First-principles data

At the r2SCAN+D4 level, a monoclinic YGeBr₂Cl₃(010) slab in No. 11 shows a surface formation energy of 0.2 J m⁻².